Simulation summary

Within HSE06+D3, H1 Rh1 S2 (Pmn21) (-1% isotropic strain within the (010) plane) is found to have a longest distance from Rh to its first shell of neighbours of 2.362 Å and a strain normal to the (010) plane of 1.183 %.
Au1 Cd1 Zr2 (P4mm) was studied in TM, where its volume equals 20.4 Å³/atom.
K2 O6 W1 Zr1 (Fm-3m) was studied in LAK, where its formation energy equals -2.85 eV/atom.
Hg1 Mg2 Te5 Zn2 (R3m) was studied in DFT-HSE06, where its lattice constant a equals 4.492 Å, its lattice constant c equals 55.19 Å, its density equals 5.258 g/cm³, its mean distance to the nearest neighbour equals 2.730 Å, its shortest distance from Te to its first shell of neighbours equals 2.664 Å and its longest distance from Te to its first shell of neighbours equals 2.820 Å.